Simulation summary

1. InF3 in its bulk form (R-3c), etch reaction InF3(s) + pyridine(g) → InF3(py)(g) (py = pyridine): r2SCAN+rVV10 overall reaction energy, normalized per atom removed 1.98 eV
2. α-AlF3(01-12), 5c site, reaction Al* + 3 F* + 2 Hacac(g) → Al vacancy + AlF(acac)2(g) + 2 HF(g) at a top Al atom (originally bonded to 5 F), periodic surface cell, 1.92 nm² in area: rev-vdW-DF2//r2SCAN+rVV10 (remark: r2SCAN+rVV10 missed its lab check on which materials etch) overall reaction energy, normalized per atom removed 3.89 eV
3. (100) surface of β-ZrF4, reaction Zr* + 4 F* + CH3CN(g) → Zr vacancy + ZrF4(CH3CN)(g) at a top Zr atom (originally bonded to 6 F), periodic surface cell, 1.54 nm² in area: ωB97M-V//r2SCAN+rVV10 (remark: not checked against measurements) overall reaction energy, normalized per atom removed 2.70 eV
4. fluorinated (0001)-oriented alpha-phase Al2O3, fluorine areal density 15.3×10¹⁴ cm⁻², reaction Al* + 3 F* + 3 HI(g) → Al vacancy + AlI3(g) + 3 HF(g) at a top Al atom (originally bonded to 3 O and 3 F), periodic surface cell, 1.37 nm² in area: rev-vdW-DF2//r2SCAN+rVV10 (remark: r2SCAN+rVV10 missed its lab check on which materials etch) overall reaction energy, normalized per atom removed 5.02 eV
5. (100) facet of HfF4, reaction Hf* + 4 F* + 4 C2H6(g) → Hf vacancy + Hf(C2H5)4(g) + 4 HF(g) at a top Hf atom (originally bonded to 6 F), periodic surface cell, 1.52 nm² in area: rev-vdW-DF2//r2SCAN+rVV10 (remark: r2SCAN+rVV10 missed its lab check on which materials etch) overall reaction energy, normalized per atom removed 12.58 eV
6. HfF4 in its bulk form (C2/c), etch reaction HfF4(s) + Hhfac(g) → HfF3(hfac)(g) + HF(g): r2SCAN+rVV10 overall reaction energy, normalized per atom removed 2.59 eV
7. CdF2 in its bulk form (Fm-3m), etch reaction CdF2(s) + 2 Hhfac(g) → Cd(hfac)2(g) + 2 HF(g): r2SCAN+rVV10 overall reaction energy, normalized per atom removed 2.14 eV
8. (0001) facet of LaF3, reaction La* + 3 F* + 3 HI(g) → La vacancy + LaI3(g) + 3 HF(g) at a top La atom (originally bonded to 9 F), periodic surface cell, 1.33 nm² in area: ωB97M-V//r2SCAN+rVV10 (remark: r2SCAN+rVV10 missed its lab check on which materials etch) overall reaction energy, normalized per atom removed 6.76 eV
9. fluorinated β-Ga2O3(010) with 11.6×10¹⁴ F/cm², reaction Ga* + 3 F* + 3 SiH4(g) → Ga vacancy + GaH3(g) + 3 SiH3F(g) at a top Ga atom (originally bonded to 3 F and 2 O), periodic surface cell, 1.37 nm² in area: HSE06-D3(BJ)//r2SCAN+rVV10 (remark: r2SCAN+rVV10 missed its lab check on which materials etch; the surface is metastable, as it has a lower form) overall reaction energy, normalized per atom removed 2.87 eV
10. chlorinated m-HfO2(-111) with 9.2 Cl/nm², reaction Hf* + 4 Cl* + 2 N2H4(g) → Hf vacancy + HfCl4(N2H4)2(g) at a top Hf atom (originally bonded to 4 O and 3 Cl), periodic surface cell, 1.31 nm² in area: r2SCAN+rVV10 (remark: not checked against measurements; includes the strain of a crowded layer; may include a rearrangement of the surface) overall reaction energy, normalized per atom removed -0.81 eV
11. fivefold-coordinated site on ScF3(100), reaction Sc* + 3 F* + HNMe2(g) → Sc vacancy + ScF2(NMe2)(g) + HF(g) at a top Sc atom (originally bonded to 5 F), periodic surface cell, 1.62 nm² in area: r2SCAN+rVV10 (remark: this method missed its lab check on which materials etch; the vacancy's form may be peculiar to r2SCAN+rVV10) overall reaction energy, normalized per atom removed 6.63 eV